Simulation summary

Zr8ZnCdGa2 [P422] by OFR2 → atomic volume 20 A^3/atom
BaPt$_3$Ag$_2$ [P6/mmm, #191] by r²SCAN (remark: without LO-TO splitting) → highest optical phonon frequency at Γ 206 cm^-1
Ta$_3$Mo$_5$ [Cmmm, #65] by PET-MAD-S 1.6 (machine-learned potential) → lowest optical phonon frequency at Γ (imaginary shown as negative) 116.1 cm^-1
LaZrZn$_2$Sb$_2$ [P$\bar{3}$m1, #164] by r²SCAN → mass per unit volume 7.122 g cm⁻³, mean nearest-neighbour (NN) spacing 2.779 Å, a-axis lattice constant 4.320 Å, lattice parameter c 8.722 Å, average Zn-site bond length (7 nearest neighbors) 2.882 Å
La$_4$N$_2$S$_3$ [C2/c, #15], -1.5% uniaxial strain along [010] by DD-PBE0 → calculated bandgap 2.7 eV
Zr$_3$B$_4$ [Immm, #71] by GGA-PBEsol → atomic volume 12 A^3/atom
Pt$_2$MgGa [P4/mmm, #123] by GGA-PBEsol → calculated bandgap 0.0 eV
ScPdAg [P6$_3$/mmc, #194] by SevenNet-0 (machine-learned potential) (remark: without LO-TO splitting) → highest optical phonon frequency at Γ 171 cm^-1
MgB$_2$GeN$_4$ [I$\bar{4}$2m, #121], +2.4% uniaxial strain along [100] by HISS → calculated smallest direct gap 5.118 eV
Cu2MgSiTe4 [I-4] by PBE0+SOC → calculated smallest direct gap 2.073 eV
In$_3$GaP$_3$As [Pmm2, #25] by PET-OMAD-S (machine-learned potential) → atomic volume 25 A^3/atom
Cd$_3$SnS$_3$Te [R3m, #160], on the lattice of Cd3ZnS3Te by GW (G₀W₀@r²SCAN) → calculated smallest direct gap 1.816 eV
Ba$_2$Hf$_3$S$_8$ [C2/m, #12] by r²SCAN → formation energy -2.1 eV/atom
Sn$_2$O$_3$ [P2$_1$/c, #14], -1.5% biaxial strain in the (001) plane by RS-DDH → calculated smallest direct gap 2.550 eV
CdZn$_4$S$_3$Se$_2$ [R3m, #160] by r²SCAN → a-axis lattice constant 3.933 Å, lattice parameter c 48.98 Å, mass per unit volume 4.768 g cm⁻³, mean nearest-neighbour (NN) spacing 2.388 Å
BNbO4 [F-43m], +2% biaxial strain in the (001) plane by HSE06 → calculated smallest direct gap 6.022 eV
YLiO2 [P63/mmc] by LDA+U → electron effective mass m* 0.50 m₀
Mo$_2$BSn [P6$_3$/mmc, #194] by r²SCAN → mean density of states in a window of roughly ±0.2 eV centred on E$_F$ 0.600 states/eV per atom
Ti2ZnGa [P4/mmm] by GGA-PBEsol → bulk modulus B 126 GPa
LiRh$_2$NiC [P4/mmm, #123] by rev-vdW-DF2 → mean density of states in a window of roughly ±0.2 eV centred on E$_F$ 0.848 states/eV per atom
Ta3Fe [P4/mmm] by r²SCAN → a-axis lattice constant 3.161 Å, lattice parameter c 6.513 Å, mass per unit volume 15.27 g cm⁻³, mean nearest-neighbour (NN) spacing 2.732 Å
YRh$_2$PtB [P4/mmm, #123] by rev-vdW-DF2 → bulk modulus B 194 GPa
L12 Pt3Ni [Pm-3m] by r²SCAN → magnetization M 0.4 μ_B/atom
ε-Co$_3$N, +0.75% uniaxial strain along [0001] by PBEsol+DMFT → largest paramagnetic-state d-shell local moment at long times 0.562 Bohr magnetons, largest unscreened (instantaneous) d-shell local moment 1.575 Bohr magnetons, m*/m$_{band}$ 2.160